Computed values

When Sr2NiRu3Ge4 in C222 is calculated with HSEsol, the N(E) within ~0.4 eV of EF is 0.355 states/eV per atom.

When SnGe3 in R-3m is calculated with r2SCAN meta-GGA, the N(E) within ~0.4 eV of EF is 0.055 states/eV per atom.

When Al1 Ce1 H2 Ir1 in P6₃/mmc is calculated with r2SCAN meta-GGA, the N(E) within ~0.4 eV of EF is 0.639 states/eV per atom, the electron spin polarization in an energy window around EF is 42.49 % and the largest atomic spin magnetic moment is 0.878 Bohr magnetons.

We ran HSEsol on a neutral P vacancy (next to 3 Ti and 3 V) in TiV3C2P2 in P3m1 (32-atom cell) and found that its N(E) within ~0.4 eV of EF is 0.355 states/eV per atom.

When a thallium-for-aluminum substitution (Tl_{Al}) in Al1 Mo1 V4 in P4/mmm (1 out of 4) is calculated with r2SCAN meta-GGA, the N(E) within ~0.4 eV of EF is 0.914 states/eV per atom.

When an aluminum-for-iron substitution (Al_{Fe}) in Co1 Fe1 Mn2 in Pmm2 (1 out of 8) is calculated with DFT-LDA, the N(E) within ~0.4 eV of EF is 1.216 states/eV per atom.

We ran HSE06 hybrid DFT on a neutral nitrogen vacancy defect (Vac_{N}) (site 5 of 6) in N6 Nb1 Ti1 Zr4 in P3m1 (48-atom host supercell) and found that its N(E) within ~0.4 eV of EF is 0.306 states/eV per atom.

When a lanthanum-for-strontium substitution (La_{Sr}) (5-fold site) in Ga5 In1 Sr5 in P6̄m2 (1 out of 15) is calculated with OFR2, the N(E) within ~0.4 eV of EF is 0.512 states/eV per atom.

We ran HISS on an indium-for-germanium substitution (In_{Ge}) in Co1 Ge1 O6 Tl2 in R3 (1 out of 4) and found that its N(E) within ~0.4 eV of EF is 0.092 states/eV per atom, its electron spin polarization in an energy window around EF is -99.87 %, its total spin moment per cell is 13 Bohr magnetons and its largest atomic spin magnetic moment is 2.870 Bohr magnetons.

We ran r2SCAN meta-GGA on a neutral bismuth vacancy defect (Vac_{Bi}) in Au3 Bi1 Sr2 in Fmmm (36-atom host supercell) and found that its N(E) within ~0.4 eV of EF is 0.367 states/eV per atom.

We ran HSEsol on a neutral palladium vacancy defect (Va_{Pd}) in Pd2 V3 in I4/mmm (25-atom host supercell) and found that its N(E) within ~0.4 eV of EF is 0.637 states/eV per atom.

When a neutral Au vacancy (next to 12 Au) in PtAu7 in Fm-3m (32-atom cell) is calculated with r2SCAN+SOC, the N(E) within ~0.4 eV of EF is 0.319 states/eV per atom.

When a neutral silicon vacancy defect (Vac_{Si}) in Cu1 Si1 Y1 in P4/nmm (24-atom host supercell) is calculated with GGA-PBEsol, the N(E) within ~0.4 eV of EF is 0.494 states/eV per atom.

We ran r2SCAN+rVV10 on Nb1 S1 Se7 W3 in Pm and found that its N(E) within ~0.4 eV of EF is 0.330 states/eV per atom.

When a neutral C vacancy in MgV4AlC2 in P-6m2 (32-atom cell) is calculated with v2-sregTM, the N(E) within ~0.4 eV of EF is 0.745 states/eV per atom.

When O10 Os1 P2 Ru3 in C2/m is calculated with r2SCAN meta-GGA, the N(E) within ~0.4 eV of EF is 0.170 states/eV per atom and the E_mix (ref. Os₂PO₅ and Ru₂PO₅, both I41/amd) is -3.737 meV/atom.